NaN₃ (112̄0) surface (space group R3̄m, No. 166), terminated by NaN₃ over NaN₃ by r²SCAN => mean in-plane tensile surface stress -0.2 N/m
Rh₂La₅ (001) surface (space group C2/c, No. 15), terminated by LaRh over La by r²SCAN => mean in-plane tensile surface stress 0.7 N/m
Sc16O15 (space group R-3m), (0001) surface, ending in half a plane of O over 4 Sc by r²SCAN => mean in-plane tensile surface stress -0.4 N/m
Pd₂YbGe₂ (103) surface (space group I4/mmm, No. 139), terminated by Pd over Ge by r²SCAN => mean in-plane tensile surface stress 1.2 N/m
CuBa₂O₃ (001) surface (space group Immm, No. 71), terminated by BaO over CuO by r²SCAN => mean in-plane tensile surface stress 1.9 N/m
LaRhC2 (space group P41), (100) surface, ending in Rh2C3 over La2C by r²SCAN => mean in-plane tensile surface stress -0.1 N/m
Sc₂Y₂O (110) surface (space group P4/mmm, No. 123), terminated by half a layer of Sc₂O over 2 Y by r²SCAN => mean in-plane tensile surface stress 1.1 N/m
Sn₂Mg₄Ca (211) surface (space group P4₂/mnm, No. 136), terminated by Mg over MgSn by r²SCAN => mean in-plane tensile surface stress 0.8 N/m
FeCuSr₂O₃S (001) surface (space group P4/nmm, No. 129), terminated by half a layer of Cu over S by r²SCAN => mean in-plane tensile surface stress -1.0 N/m
Yb₃CeS₆ (103̄) surface (space group P2₁/m, No. 11), terminated by S over 2 S by r²SCAN+rVV10 => mean in-plane tensile surface stress 1.1 N/m
CuRhS₂O₈ (101̄) surface (space group C2/m, No. 12), terminated by 3 O over O by r²SCAN => mean in-plane tensile surface stress 1.9 N/m
Ni₂Y (311) surface (space group Fd3̄m, No. 227), terminated by half a layer of Ni over Y by r²SCAN => mean in-plane tensile surface stress 2.6 N/m
Al₃AgCa₃Ge₂ (101̄0) surface (space group P6̄2m, No. 189), terminated by Ca over Ge by r²SCAN => mean in-plane tensile surface stress 0.9 N/m
Nb₆Mn₃O₁₁ (101̄0) surface (space group P3̄m1, No. 164), terminated by half a layer of O over MnO by r²SCAN+U => mean in-plane tensile surface stress -0.6 N/m
AuPr₂P₃ (001) surface (space group Pnma, No. 62), terminated by PrP over Au by r²SCAN => mean in-plane tensile surface stress 0.2 N/m
DyLi₃Sb₂ (101̄0) surface (space group P3̄m1, No. 164), terminated by Li (out of LiSb) over Sb (out of LiSb) and LiDy by r²SCAN => mean in-plane tensile surface stress 0.7 N/m
Hf2N (space group Pnnm), (010) surface, ending in Hf over N by r²SCAN => mean in-plane tensile surface stress 3.5 N/m
Sn5S6 (space group C2/m), (10-1) surface, ending in Sn5S6 over Sn5S6 by r²SCAN+rVV10 => mean in-plane tensile surface stress 0.0 N/m
ReBa₂O₅ (100) surface (space group Pnma, No. 62), terminated by BaO₂ (out of BaReO₂) over O, Re (out of BaReO₂) and BaO by r²SCAN => mean in-plane tensile surface stress 1.0 N/m
GaY₅S₉ (010) surface (space group P1̄, No. 2), terminated by Y over Ga by r²SCAN+rVV10 => mean in-plane tensile surface stress -0.1 N/m
olivine-type ZnNa₂Cl₄ (100) surface, terminated by Na over 2 Cl by r²SCAN => mean in-plane tensile surface stress -0.3 N/m
Pd₂GdGe₂ (001) surface (space group I4/mmm, No. 139), terminated by half a layer of Gd over Ge by r²SCAN => mean in-plane tensile surface stress 0.3 N/m
AgBSe₂ (011̄) surface (space group P1̄, No. 2), terminated by Se over B and Ag by r²SCAN+rVV10 => mean in-plane tensile surface stress 0.1 N/m
Bi₂Mg₂Ca (101̄1) surface (space group P3̄m1, No. 164), terminated by Mg over Bi by r²SCAN+rVV10 => mean in-plane tensile surface stress 0.4 N/m
Zr4ON (space group I41md), (110) surface, ending in 2 Zr over ON by r²SCAN => mean in-plane tensile surface stress 5.0 N/m
Ni4Ir3 (space group I4/mmm), (101) surface, ending in half a plane of Ni over half a plane of Ir, half a plane of Ni, Ir, Ni and Ni by r²SCAN => mean in-plane tensile surface stress 1.8 N/m
Sc2CoIn (space group P4/mmm), (100) surface, ending in half a plane of Sc over CoIn by r²SCAN => mean in-plane tensile surface stress 1.2 N/m
Ni₄Sr₃Li₃N₄ (101) surface (space group Immm, No. 71), terminated by half a layer of Sr over Li by r²SCAN => mean in-plane tensile surface stress 0.9 N/m
BiIrS (space group P213), (110) surface, ending in S over Ir by r²SCAN => mean in-plane tensile surface stress 0.6 N/m
AgYBaSe₃ (101̄) surface (space group P2₁/m, No. 11), terminated by Ba over Se by r²SCAN+rVV10 => mean in-plane tensile surface stress -0.5 N/m
NdMnB4 (space group Pbam), (110) surface, ending in NdB over B by r²SCAN => mean in-plane tensile surface stress 2.4 N/m
Ti6C5 (space group C2/m), (10-1) surface, ending in Ti over Ti4C5 by r²SCAN => mean in-plane tensile surface stress 2.9 N/m